Simulation summary

UHfZr$_{2}$N$_{4}$ [R3m], neutral nitrogen vacancy defect by r2SCAN → change of the net moment by a vacancy -0.20 μB
BaPtIn$_{2}$ [Cmcm], neutral indium vacancy defect by r2SCAN → change of the net moment by a vacancy 0.00 μB
Bi2Sn4Se7 [C2/m], neutral Bi vacancy by r²SCAN+rVV10 → change of the net moment by a vacancy 0.00 μB
La$_{3}$MnGaS$_{7}$ [P6$_{3}$], neutral gallium vacancy defect by r2SCAN → change of the net moment by a vacancy 1 μB
Sc2AlN [C2/c], neutral Al vacancy by r2SCAN → change of the net moment by a vacancy 0.85 μB
Mg4Ga2N [I41/amd], neutral N vacancy by r2SCAN → change of the net moment by a vacancy 0.00 μB
spinel ZnSc$_{2}$S$_{4}$, neutral zinc vacancy defect by r2SCAN → change of the net moment by a vacancy 0.00 μB
U$_{3}$Zr$_{5}$N$_{8}$ [R$\bar{3}$m], neutral nitrogen vacancy defect by r2SCAN → change of the net moment by a vacancy 1.25 μB
LaRhO$_{3}$ [Pnma], neutral oxygen vacancy defect by r2SCAN → change of the net moment by a vacancy 0.00 μB
YTiNbO$_{6}$ [P2$_{1}$/c], neutral oxygen vacancy defect by r2SCAN → change of the net moment by a vacancy 0.00 μB
Ca2Sb2S5 [P21/c], neutral Sb vacancy by r²SCAN+rVV10 → change of the net moment by a vacancy 1 μB
Bi$_{2}$CdO$_{4}$ [I4$_{1}$/amd], neutral bismuth vacancy defect by r2SCAN → change of the net moment by a vacancy 1 μB
NaMgVO$_{4}$ [Pnma], neutral vanadium vacancy defect by r²SCAN+U → change of the net moment by a vacancy 1 μB
Ba$_{2}$PbO$_{4}$ [Pbam], neutral lead vacancy defect by r2SCAN → change of the net moment by a vacancy 0.00 μB
ZrTi$_{2}$N [Cmmm], neutral nitrogen vacancy defect by r2SCAN → change of the net moment by a vacancy 0.00 μB
Pb$_{3}$TiO$_{5}$ [P2$_{1}$], neutral oxygen vacancy defect by r²SCAN+rVV10 → change of the net moment by a vacancy 0.00 μB
BiSb$_{3}$ [R$\bar{3}$m], neutral bismuth vacancy defect by r²SCAN+rVV10 → change of the net moment by a vacancy 0.00 μB
BaTa$_{6}$O$_{16}$ [Amm2], neutral oxygen vacancy defect by r2SCAN → change of the net moment by a vacancy 0.00 μB
YVO$_{4}$ [Cmcm], neutral oxygen vacancy defect by r2SCAN → change of the net moment by a vacancy 0.00 μB
PtSe$_{2}$ [R$\bar{3}$m], neutral selenium vacancy defect by r2SCAN → change of the net moment by a vacancy 0.00 μB
barysilite-type Pb$_{3}$Si$_{2}$O$_{7}$, neutral oxygen vacancy defect by r2SCAN → change of the net moment by a vacancy 0.00 μB
KSrNb$_{2}$O$_{6}$ [Fm$\bar{3}$m], neutral oxygen vacancy defect by r2SCAN → change of the net moment by a vacancy 1.18 μB
NbFeSi2 [Pbam], neutral Fe vacancy by r2SCAN → change of the net moment by a vacancy 1.66 μB
FeNiPt$_{2}$ [P4/mmm], neutral nickel vacancy defect by r2SCAN → change of the net moment by a vacancy -1.16 μB
LiMnW$_{2}$O$_{8}$ [C2/c], neutral tungsten vacancy defect by r²SCAN+U → change of the net moment by a vacancy -2 μB
Nb$_{2}$AlB$_{6}$ [P6/mmm], neutral niobium vacancy defect by r2SCAN → change of the net moment by a vacancy 0.00 μB
tetragonal PtS, neutral sulfur vacancy defect by r2SCAN → change of the net moment by a vacancy 0.00 μB
BiMoO$_{4}$ [Pnna], neutral oxygen vacancy defect by r2SCAN → change of the net moment by a vacancy 0.92 μB
CsAuTe [Pmma], neutral gold vacancy defect by r²SCAN+rVV10 → change of the net moment by a vacancy 0.71 μB
ScCuGe [Pnma], neutral Sc vacancy by r2SCAN → change of the net moment by a vacancy 0.00 μB
Sr$_{2}$MgGe$_{2}$O$_{7}$ [P$\bar{4}$2$_{1}$m], neutral oxygen vacancy defect by HSE06 → change of the net moment by a vacancy 0.00 μB
AgCd$_{2}$ScSe$_{2}$S$_{2}$ [Cm], neutral selenium vacancy defect by r²SCAN+rVV10 → change of the net moment by a vacancy 0.00 μB